With r²SCAN, we obtain for a neutral Ti vacancy in TiNi9Si2 (space group P4/mmm) (48-atom cell, from the pure elements) a ΔEf of 3.92 eV.

Calculations on a neutral interstitial hydrogen atom (H(i)) in ZnSb2Te (space group R3m) (28-atom simulation cell) with r2SCAN+D3(BJ) yield a calculated energy gap between occupied and unoccupied states of 0.000 eV.

Calculations on the (100) surface plane of BaMg2Si2 (space group I4/mmm) (13.8 Å thick) with r²SCAN yield a D(E) averaged from about 0.2 eV below to about 0.2 eV above EF of 0.217 states/eV per atom.

With TPSS, we obtain for SrZnB2O5 (space group C2) a calculated largest gap near EF of 3.907 eV and a calculated energy gap between occupied and unoccupied states of 3.907 eV.

With PBEsol+DMFT, we obtain for Sr3CuPtO6 (space group C2/c) (remark: not the ground state) a largest screened d-shell local moment in the paramagnetic phase of 0.857 Bohr magnetons and a max. d-shell μ_inst of 0.944 Bohr magnetons.

Calculations on a zinc-for-thallium substitution (ZnTl) in ScTlIn2Cl6 (space group R3) (1/4 substitution) with GGA-PBEsol yield a calculated largest gap near EF of 1.802 eV and a calculated energy gap between occupied and unoccupied states of 0.315 eV.

Calculations on Mo5WFe2S8 (space group P1) with HSE (remark: doubtful: it includes the strain energy of another functional's geometry) yield an E_form of -0.72 eV per atom.

With HSE, we obtain for Al2PAs (space group I-42d) a cell volume per atom of 21.7 Å^3/atom.

With GGA-PBEsol, we obtain for a thin film exposing the (10-10) face of Y2RhGa3 (thickness: approx. 14 Å, indexing: ordered cell, substitution: Pb for outermost Ga) an average nearest-neighbor distance of 2.762 Å, a separation of the outermost nuclei along the surface normal of 13.56 Å and a minimum distance d_min from a substitution site to any atom in the rest of the slab of 3.026 Å.

Calculations on HfZrMn2Rh2Ge2 (space group P-4m2) with GGA-PBEsol yield an E_mix (ref. ZrMnRhGe and HfMnRhGe, both F-43m) of -0.484 meV/atom.

Calculations on an indium-for-tin substitution (InSn) in SnGe5Si2 (space group I-4) (doped with 12.5% indium) with r²SCAN yield a calculated largest gap near EF of 0.402 eV and a calculated energy gap between occupied and unoccupied states of 0.000 eV.

With LDA, we obtain for TaCoNi (space group I4mm) a total magnetic moment per atom of 0.03 μB per atom.